Calculated properties

CCSD(T)//ωB97X-D3(BJ) run on gas-phase dissociative electron attachment e⁻ + GeMe3(iPr) → GeMe2(iPr) + CH3⁻ (remark: not checked against measurements) finished: thermochemical threshold Eth(0 K) = 3.42 eV
PBE0-D3(BJ)//ωB97X-D3(BJ) run on the gas-phase dissociative ionization e⁻ + SiCl3(hfac) → SiCl2(hfac) + Cl⁺ + 2 e⁻, hfac: hexafluoroacetylacetonato (remark: not checked against measurements) finished: thermochemical threshold Eth(0 K) = 15.29 eV
r²SCAN-D4//ωB97X-D3(BJ) run on the gas-phase dissociative electron attachment e⁻ + TiCl3(dmp) → TiCl3⁻ + dmp, dmp: 3-dimethylaminopropyl (remark: not checked against measurements) finished: thermochemical threshold Eth(0 K) = 0.93 eV
PBE0-D3(BJ)//ωB97X-D3(BJ) run on gas-phase ion-pair formation e⁻ + Pt(MeCp)HMe2 → Pt(MeCp)HMe⁺ + CH3⁻ + e⁻ (remark: not checked against measurements) finished: thermochemical threshold Eth(0 K) = 9.19 eV
PBE0-D3(BJ)//ωB97X-D3(BJ) run on gas-phase ion-pair formation e⁻ + ScEt3 → ScEt2⁺ (rearranged) + C2H5⁻ + e⁻ (remark: not checked against measurements) finished: thermochemical threshold Eth(0 K) = 8.42 eV
ωB97M-V//ωB97X-D3(BJ) run on gas-phase dissociative electron attachment e⁻ + SeMe(OtBu) → Se(OtBu)⁻ + CH3 (remark: not checked against measurements) finished: thermochemical threshold Eth(0 K) = 0.72 eV
ωB97M-V//ωB97X-D3(BJ) run on gas-phase dissociative ionization e⁻ + SiCl(NMe2)2 → SiCl(NMe2) + NMe2⁺ (rearranged) + 2 e⁻ (remark: not checked against measurements) finished: thermochemical threshold Eth(0 K) = 7.55 eV
r²SCAN-D4//ωB97X-D3(BJ) run on gas-phase dissociative electron attachment e⁻ + GaH2(hmds) → GaH(hmds) + H⁻, hmds: bis(trimethylsilyl)amido (remark: not checked against measurements) finished: thermochemical threshold Eth(0 K) = 2.57 eV
CCSD(T)//ωB97X-D3(BJ) run on gas-phase dissociative electron attachment e⁻ + PhNMe2 → C7H8N (SMILES C[N]c1ccccc1) + CH3⁻, parent molecule: N,N-dimethylaniline (remark: not checked against measurements) finished: thermochemical threshold Eth(0 K) = 2.91 eV
CCSD(T)//ωB97X-D3(BJ) run on AlF2(py)⁺/F⁻ ion pair formed from gas-phase AlF3(py) by electron impact, e⁻ + AlF3(py) → AlF2(py)⁺ + F⁻ + e⁻, py: pyridine (remark: not checked against measurements) finished: thermochemical threshold Eth(0 K) = 9.42 eV
ωB97M-V//ωB97X-D3(BJ) run on the gas-phase dissociative ionization e⁻ + MoO2H(iPr-amd) → MoO2H⁺ (rearranged) + iPr-amd + 2 e⁻, iPr-amd: N,N'-diisopropylacetamidinato (remark: not checked against measurements) finished: thermochemical threshold Eth(0 K) = 12.40 eV
B2GP-PLYP-D3(BJ)//ωB97X-D3(BJ) run on the gas-phase dissociative ionization e⁻ + MgCp(OSiMe3) → MgCp⁺ + OSiMe3 + 2 e⁻ (remark: not checked against measurements) finished: thermochemical threshold Eth(0 K) = 11.66 eV
PBE0-D3(BJ)//ωB97X-D3(BJ) run on dissociative electron ionisation of an isolated La(OAc)3 molecule into La(OAc)2⁺, neutral OAc and 2 outgoing electrons (remark: not checked against measurements) finished: thermochemical threshold Eth(0 K) = 10.62 eV
r²SCAN-D4//ωB97X-D3(BJ) run on the gas-phase dissociative electron attachment e⁻ + TiPh(OMe)3 → Ti(OMe)3⁻ + Ph (remark: not checked against measurements) finished: thermochemical threshold Eth(0 K) = 2.90 eV
r²SCAN-D4//ωB97X-D3(BJ) run on gas-phase dissociative ionization e⁻ + Bi(NMe2)2 → Bi(NMe2) + NMe2⁺ (rearranged) + 2 e⁻ (remark: not checked against measurements; a ground state's spin is unsure) finished: thermochemical threshold Eth(0 K) = 7.27 eV
r²SCAN-D4//ωB97X-D3(BJ) run on gas-phase dissociative ionization e⁻ + Ti(OMe)4(NHMe2) → Ti(OMe)3(NHMe2)⁺ + OCH3 + 2 e⁻ (remark: not checked against measurements) finished: thermochemical threshold Eth(0 K) = 8.50 eV